Calculated properties

Ag17HgPt9 in R3m by r2SCAN => average volume per atom 16.4 Å3/atom